When Ti2FeIr2PdGa2 in P-4m2 is calculated with DFT-r2SCAN, the volume is 14 Å^3/atom. When a neutral In interstitial in InMg7 in C2/m, monoclinic (32 atoms/cell) is calculated with DFT-PBEsol, the density of states within about 0.4 eV of the Fermi energy is 0.398 states/eV per atom. When Cu at the Ni position (site 2 of 2) in La438 (La4Ni3O8) in I4/mmm, tetragonal (sublattice concentration 1/6) is calculated with PBEsol+DMFT, the largest screened d-shell local moment in the paramagnetic phase is 0.742 μ_B and the max. instantaneous d moment is 1.045 μ_B. When Al at the Ge position (6-fold site) in BaGe7P12 in R-3, rhombohedral (sublattice concentration 1/14) is calculated with optB88-vdW (remark: doubtful: it includes the strain energy of another functional's geometry), the ΔE_sub is -1.0 eV. When a neutral Pd interstitial in TiPd5Si in P4/mmm (28-atom cell, from the pure elements) is calculated with PET-OMat-S (machine-learned potential), the defect formation energy is 1.5 eV. When a film, in (010) orientation, of dicopper tin trisulfide (Cu2SnS3) (≈11-Å-thick layer, indices in the ordered crystal's lattice basis) is calculated with DFT-PBEsol, the calculated band gap is 0.0 eV. When SiZn2 in Fm-3m, cubic is calculated with WC, the density of states within about 0.4 eV of the Fermi energy is 0.268 states/eV per atom. When TiTeSe4O12 in P-1 is calculated with DFT (LDA) (remark: doubtful: it includes the strain energy of another functional's geometry), the mixing enthalpy with respect to P21/c TeSe2O6 and P21/c TiSe2O6 is 0.039 meV per atom.